Simulation summary

| Compound | Space group | System | Theory | Remark | Result |
|---|---|---|---|---|---|
| amorphous Ga2O3 | - | reaction Ga-O + HBr → Ga-Br + H-O of one molecule with one Ga-O bond, at one 1.79 Å bond picked for a low transition state and for a low product, with the attacked Ga bonded to 4 O, and the leaving O to 2 Ga at an angle of 103° to the bond | rev-vdW-DF2 on r²SCAN+rVV10 geometries | the same calculation in r2SCAN+rVV10 missed its lab check on reaction energies; a learned potential made the glass; other bonds change too; the search is unsure in glasses with a metal; the molecule falls apart with no barrier; the attacked bond doesn't fully break | reaction energy relative to the gas-phase molecule and the pristine glass (negative = exothermic) -1.33 eV |
| h-boron nitride | P6_3/mmc, #194 | boron-on-nitrogen antisite next to a boron-on-nitrogen antisite (B_N–B_N), at the measured lattice, charge +1, spin 1/2, about Cs symmetry, nucleus: B with 4 B at 1.56 to 1.81 Å, part of the defect and with the most spin, mean of 2 alike | DFT-HSE06 | in a test radical the isotropic part was over 25% off the all-electron value | a_iso(¹¹B) 14.3 MHz; ¹¹B anisotropic hyperfine constant b (A∥ = a + 2b) 14.6 MHz |
| clean (110) surface of tungsten | - | band of the Hf-Cl stretch of Cl bonded to Hf and W (one mode per cell) at the reacting site after the step HfCl4 → HfCl3* + Cl*, slab model with a cell area of 1.1 nm² | DFT-PBEsol | not checked against measurements; the product may have lower forms | infrared intensity per cell for polarization perpendicular to the surface 2.1 km/mol |
| reaction Ti(N(CH3)2)4* → Ti(N(CH3)2)3* + N(CH3)2* on Si-terminated C54-TiSi2(111) precovered with 5.5 I per nm² | - | periodic surface cell of 1.82 square nanometres | rev-vdW-DF2 | this method missed its lab check on clean surfaces' barriers; the barrier may be too high, as the path starts above the reactants' lowest state; the layer rearranges into a higher form than its reference, and a lower one may exist; any barrier to entering the layer is left out | TS energy vs. gas-phase reactant -0.33 eV |
| Sb-doped 2H-WSe2 (P63/mmc) with 1% of Se sites substituted (3.2×10²⁰ cm⁻³) | - | non-SOC calculation, bulk layered phase, ordered array of charge-neutral dopants, undoped lattice constants from r2SCAN+rVV10 | LAK on r²SCAN+rVV10 geometries | not checked against measurements | EC at 0.25 of K→H minus E_CBM (undoped host) 0.260 eV; change in the conduction valley energy at 0.25 of the K→H path relative to the band edge due to doping 0.005 eV; depth of the valence valley at K below the valence band edge in the undoped host 0.223 eV; variation with doping of the valence-band valley depth at K below the VB maximum -0.048 eV |
| the reaction AlH2(Me-amd)* → AlH(Me-amd)* + H* on Al/Cu-terminated θ-CuAl2(101) | - | Me-amd: N,N'-dimethylacetamidinate | RPBE//rev-vdW-DF2 | this method puts whole depositions too far uphill | reaction energy relative to isolated adsorbed species, without coadsorbate interactions -0.33 eV |
| hafnium zirconate | P2_1, #4 | potassium incorporated on the zirconium sublattice (K_Zr), chemically ordered alloy | r²SCAN with HSE06 band edges + a polaron self-interaction correction | such peaks were too low in GaN | PL peak position for radiative electron capture by the -2 charge state 2.70 eV |
| free-standing slab model of the anatase (I41/amd) TiO2 (101) surface containing 6 cation layers | - | 2×1 cell, bare, doped with 1 N for O and 1 F for O per 39 Å² cell, dopants in the middle layers | PBEsol on r²SCAN+rVV10 geometries | not checked against measurements | N incorporation energy from HF and NH3 with H2O formed 1.438 eV per N; magnitude of the doping-induced change in the vacuum-level step 0.00 eV |
| LiF(100) | - | ligand transfer F* + CF3COOH → CF3COO* + HF, which hands CF3COO to a top Li atom (originally bonded to 5 F), 1.18 nm² cell | r²SCAN+rVV10 | the ligand ends on another atom | ΔZPE of reaction (separated reactants → separated products) -0.08 eV |
| bare AlN(10-10) | - | ordered monolayer of the phosphonic acid C18H39O3P (R-PO(OH)2 → RPO3H* + H*, R = octadecyl, H* on a surface anion) | rev-vdW-DF2 | not checked against measurements; a small difference, which magnifies errors; at one density or more, protons moved, so the layer isn't quite the equation's product; at one density or more, the molecules pull a cation off the surface, and may etch it | ΔE_rxn per additional molecule for a coverage change from 3.24 to 4.32 nm⁻² (exothermic if negative) -4.6 eV |
| reaction Zr(CH3O)(MeCp)2(CH3)(g) + 3 SiH2I2(g) → ZrSi2(s) + MeCpH(g) + cyclo[C(CH2)CHCHCHCH](g) + SiI4(g) + 1/2 C2H4(g) + HCHO(g) + 3 H2(g) + 2 HI(g) | - | MeCpH: 1-methylcyclopentadiene | rev-vdW-DF2 | this method missed its lab check, putting depositions too far uphill | electronic energy of reaction 5.54 eV; free energy change of the reaction at 200 °C, 1 bar of each gas 1.73 eV; free energy change of the reaction at 300 °C, 1 bar of each gas 1.05 eV; free energy change of the reaction at 400 °C, 1 bar of each gas 0.37 eV |
| clean (0001) surface of ruthenium | - | band of the symmetric Ru-Si stretch of SiH bonded to three Ru (one mode per cell) at the reacting site before the step SiH2* → SiH* + H* (earlier: SiH4 dissociates at its bond to H, then the fragment gives H to the face), slab model with a cell area of 1.0 nm² | DFT-PBEsol | one H had left the Si atom beforehand, which the equation doesn't show | d_avg of the bonds involved in the stretching mode 2.352 Å |
| metallic rhodium | Fm-3m, #225 | decohesion at a (111) layer of antimony atoms substituting for rhodium, 1 Sb per 4 primitive in-plane unit cells (planar density 4.0 × 10¹⁴ cm⁻²), electrically neutral cell, fracture plane between layers initially 2.19 Å apart | DFT-r2SCAN | this method missed its lab check | change in relaxed ideal work of fracture per Sb atom (energy at the new surface minus that in the bulk, negative if embrittling) -1.53 eV; relative change in relaxed work of separation with respect to the pure crystal -21.6 % |
| interstitial Mo in amorphous Y2O3 | - | total cell charge 0, mean over cells of the lowest-energy site | DFT-r2SCAN | a learned potential made the glass; charge or spin leaves the guest in some cells | Mo Bader charge 0.56 e; total magnetic moment 2 μ_B |
| interstitial O near the interface of amorphous HfO2 on monolayer MoS2 | - | 3.7 Å into the amorphous HfO2 from interface 2, bonded to 1 Hf + 1 O at charge +1, bonded to 3 Hf at charge -2, Fermi level at the VBM of monolayer MoS2, against O2 molecules | HISS | one site in one model; the defect moves or rebonds away from this site; not checked against measurements | defect formation energy E_f for q = 0 0.84 eV |
| gold | Fm-3m, #225 | vacancy-mediated migration of osmium, occupying the Au lattice site, associated with a missing Au atom | DFT-r2SCAN | this method missed its lab check on differences between solutes | activation energy for diffusion including vacancy formation, thermal equilibrium vacancies 1.74 eV; diffusion activation energy at constant vacancy concentration 1.31 eV |
| molybdenum | Im-3m, #229 | interstitial C paired with interstitial O, 2.90 Å pair in a 108-site cell, first shells of 6 Mo for C and 5 Mo for O, 1 host atom common to both | RPBE on rescaled r²SCAN geometries | not checked against measurements; the interaction reaches far, so further shells and periodic images may matter | Eb (positive if bound) 0.428 eV |
| amorphous In-Ga-Zn-O (In:Ga:Zn = 2:1:1) | - | O atom (bonded to 2 In and 2 Zn at 1.93 to 2.20 Å), pristine structure from quench run 8 | LAK on r²SCAN geometries | such values missed their lab check; a learned potential made the glass; the sign means little, as η is near 1 | ¹⁷O C_Q 0.65 MHz |
| a-In-Ga-O (cation ratio In:Ga = 1:5) | - | O atom (bonded to 3 Ga; 3.78 Å from the defect) at an O vacancy holding two H (charge +2; as one H on metal and a hydroxyl; the missing O was bonded to 3 Ga; nearest metals Ga at 1.9 Å, Ga at 2.2 Å, Ga at 2.3 Å, In at 3.5 Å and Ga at 3.7 Å) | HSE06 on r²SCAN geometries | such values missed their lab check; a learned potential made the glass | ¹⁷O C_Q 6.25 MHz |
| niobium monoarsenide | I4_1md, #109 | free-standing (112) slab, 0.68 nm thick,, asymmetric slab of 6 atomic layers, ordered O adlayer of 3.2 atoms/nm² on the Nb-terminated top surface, T = 300 K, transport along [11-1] | PBEsol on rescaled r²SCAN geometries | not checked against measurements; functionals differ widely on its moments | ballistic conductance per unit width 2.36 G₀/nm; area-normalized ballistic conductance 0.271 ×10¹⁵ S/m²; ratio of ballistic conductance per cross-sectional area to that of the bulk 8.33; conductivity relative to bulk at the same constant relaxation time 4.79; ballistic conductance normalised by that of the bare film for the same transport direction 0.647 |
| Si(111)-H (one H per top Si atom) with Cl substituted for H at 5.2 nm⁻² | - | one impact of a neutral 25 eV Ar atom, incidence ⊥ surface, Cl 1.16 Å off the incident axis at height 2.0 Å, Si 1.16 Å off it at depth 0.1 Å, slab T = 0 K, depth from the top host atom (+ below, − above) | r²SCAN molecular dynamics | one trajectory, not a mean | change in potential energy ΔU at t = 1.2 fs -0.01 eV; change in potential energy ΔU at t = 7.1 fs 0.06 eV; change in potential energy ΔU at t = 13 fs 0.82 eV; change in potential energy ΔU at t = 19 fs 4.32 eV; change in potential energy ΔU at t = 24.1 fs 8.06 eV; change in potential energy ΔU at t = 26.8 fs 7.94 eV |
| bixbyite indium sesquioxide | - | silicon incorporated on the indium sublattice next to magnesium incorporated on the indium sublattice (Si_In–Mg_In), charge +1, spin 1/2, on the In site with 6 O at a mean 2.18 Å and the In site with 6 O at a mean 2.19 Å, about C1 symmetry, nucleus: In with 6 O at 2.13 to 2.34 Å, 2.13 Å from the atom with the most spin | DFT-HSE06 | a lower, rearranged state exists; the isotropic part lacks core polarization | ¹¹⁵In hyperfine A-tensor eigenvalue with the smallest absolute value -121 MHz; principal ¹¹⁵In hyperfine coupling constant of intermediate magnitude -125 MHz; principal ¹¹⁵In hyperfine coupling constant of largest magnitude -131 MHz |
| a-In-Ga-O (cation ratio In:Ga = 1:2) | - | In atom (bonded to 5 O; 3.28 Å from the defect) at an O vacancy holding two H (charge +2; as one H on metal and a hydroxyl; the missing O was bonded to 2 Ga; nearest metals Ga at 1.8 Å, Ga at 2.0 Å, Ga at 2.7 Å, In at 3.3 Å and In at 3.5 Å) | DFT-r2SCAN | not checked against measurements; a learned potential made the glass; without the cell's charged background, about 0.2 eV higher per unit of positive charge; with the core hole its sign may differ | initial-state contribution to the In 1s binding energy shift from the average over In atoms in the defect-free film 0.37 eV; initial-state In 1s core-level binding energy shift relative to the same atom in the defect-free structure -0.04 eV |
| hydroxylated hexagonal La2O3(0001) (10.0 OH nm⁻²) | - | reaction O-La(C5H5)2* + H2O → O-La(C5H5)(OH)* + CpH (co-reactant's ligand exchange; following O-H* + LaCp3 → O-La(C5H5)2* + CpH; the grafted La is bonded to one O and two OH of the surface), 1.20 nm² simulation cell | transition-state theory on ωB97M-V//r²SCAN+rVV10 | r2SCAN+rVV10 missed its lab check on barriers; the barrier may be largely the molecule's release from another site; the products lie above the transition state; the reference surface relaxed to a lower form; the surface rearranged as it relaxed | log k (base 10, s⁻¹) referenced to the adsorbed state, T = 400 °C 6.2 |